- PtZn3 [I4/mmm]: r²SCAN a 3.740 Å, c-axis lattice parameter 7.970 Å, density 11.65 g/cm3, mean nearest-neighbour (NN) spacing 2.645 Å
- BaLa2PdO5 [P4/mbm, tetragonal]: HSE06 a 6.866 Å, c-axis lattice parameter 5.925 Å, density 7.153 g/cm3, mean nearest-neighbour (NN) spacing 2.240 Å
- ordered Sb2S0.5Se0.5Te2, 2D sheet: r²SCAN a 4.173 Å, b-axis lattice constant 7.313 Å, mean nearest-neighbour (NN) spacing 2.845 Å, out-of-plane distance between the outermost atoms 7.384 Å, d_min(Te–first shell) 2.887 Å, maximum first-shell Te–neighbour separation r_max 3.319 Å
- ZrVW [Imma], +2.4% uniaxial strain along [001]: r²SCAN a 5.242 Å, b-axis lattice constant 5.271 Å, c-axis lattice parameter 7.638 Å, density 10.26 g/cm3, mean nearest-neighbour (NN) spacing 2.780 Å, d_min(V–first shell) 2.635 Å
- MgHg2Zn3Te6 [P3m1]: HSE06 a 4.472 Å, c-axis lattice parameter 22.09 Å, density 6.023 g/cm3, mean nearest-neighbour (NN) spacing 2.714 Å, d_min(Hg–first shell) 2.799 Å, maximum first-shell Hg–neighbour separation r_max 2.822 Å
- C2H6Br5SeTa [Cmc21], at 2 GPa: r2SCAN+D3(BJ) a 8.181 Å, b-axis lattice constant 11.73 Å, c-axis lattice parameter 10.97 Å, density 4.352 g/cm3, mean nearest-neighbour (NN) spacing 1.691 Å, d_min(C–first shell) 1.084 Å
- Mn4Co2GaSi [P-4m2, tetragonal]: PBEsol (remark: doubtful) a 3.950 Å, c-axis lattice parameter 5.631 Å, density 8.228 g/cm3, mean nearest-neighbour (NN) spacing 2.411 Å, d_min(Ga–first shell) 2.450 Å, maximum first-shell Ga–neighbour separation r_max 2.456 Å
- ordered Cd0.625Mg0.375S0.875Te0.125 [Cm, monoclinic]: HSE06 a 14.46 Å, b-axis lattice constant 8.346 Å, c-axis lattice parameter 6.759 Å, density 4.018 g/cm3, mean nearest-neighbour (NN) spacing 2.506 Å, lattice parameter β (conventional cell) 90.24 °
- ordered Mg0.8Zn0.2S [R3m, rhombohedral]: HSE06 a 3.964 Å, c-axis lattice parameter 48.65 Å, density 2.430 g/cm3, mean nearest-neighbour (NN) spacing 2.416 Å, d_min(S–first shell) 2.349 Å, maximum first-shell S–neighbour separation r_max 2.452 Å
- MoAsP [Pca21, orthorhombic], (001) biaxial strain, ε = +2%: r²SCAN a 11.69 Å, b-axis lattice constant 6.610 Å, c-axis lattice parameter 5.076 Å, density 6.835 g/cm3, mean nearest-neighbour (NN) spacing 2.358 Å, d_min(P–first shell) 2.197 Å
- YCu2BiO2Se2 [Cmm2, orthorhombic]: r²SCAN a 5.515 Å, b-axis lattice constant 16.50 Å, c-axis lattice parameter 8.871 Å, density 7.588 g/cm3, mean nearest-neighbour (NN) spacing 2.385 Å, d_min(Y–first shell) 2.261 Å
- C4H12Br4FeP [F-43m, cubic], at 1.5 GPa: r2SCAN+D3(BJ) a 10.57 Å, density 2.624 g/cm3, mean nearest-neighbour (NN) spacing 1.402 Å, d_min(Fe–first shell) 2.327 Å, maximum first-shell Fe–neighbour separation r_max 2.327 Å, volume change -11.22 %
- Sr2CrNbO6 [C2/m, monoclinic], non-spin-polarized: PBEsol a 9.534 Å, b-axis lattice constant 5.504 Å, c-axis lattice parameter 5.505 Å, density 5.859 g/cm3, mean nearest-neighbour (NN) spacing 2.084 Å
- FeBr3 [R-3], at 1 GPa: r2SCAN+rVV10 a 6.341 Å, c-axis lattice parameter 17.79 Å, density 4.753 g/cm3, mean nearest-neighbour (NN) spacing 2.524 Å, d_min(Fe–first shell) 2.524 Å, maximum first-shell Fe–neighbour separation r_max 2.528 Å [experiment: FeBr3 (hexagonal, R-3) at ambient pressure: density = 4.5 g/cm³; FeBr3 (α-TiCl3 type, R-3) at ambient pressure: a = 6.42, c = 18.4 Å (X-ray diffraction)]
- La2AlSi [Amm2, orthorhombic], (010) biaxial strain, ε = -4.5%: r²SCAN a 6.640 Å, b-axis lattice constant 4.824 Å, c-axis lattice parameter 12.98 Å, density 5.320 g/cm3, mean nearest-neighbour (NN) spacing 2.827 Å, d_min(Al–first shell) 2.547 Å
- TaNbSi3C5 [P3m1, trigonal], -2% [1-100] uniaxial strain: r²SCAN a 3.142 Å, c-axis lattice parameter 13.62 Å, density 5.890 g/cm3, mean nearest-neighbour (NN) spacing 1.929 Å, d_min(C–first shell) 1.875 Å, maximum first-shell C–neighbour separation r_max 2.153 Å